[DFT (PBEsol)] Rb2NbSeBrCl4 (space group I4mm, tetragonal) (remark: doubtful): mean electron effective mass = 1.79 m_e
[r2SCAN+D3(BJ)-ATM] ordered Na1.75Li0.25S (space group Pm, monoclinic): mean electron effective mass = 0.30 m_e